DFT results

monoclinic GaIn3TeS3 (No. 6), (001)-plane biaxial strain: +1% by HSE06 hybrid DFT → calculated smallest direct gap 2.090 eV